First-principles data

* tetragonal BaTiO3 (space group P4mm), Si on Ba's site: r²SCAN (remark: the perfect host is probably unstable at 0 K) no. of unpaired electrons for defect charge +2 0.0, no. of unpaired electrons for defect charge +1 1, no. of unpaired electrons for defect charge 0 0.0, Si local moment for q = +1 (PAW sphere) 0.29 μB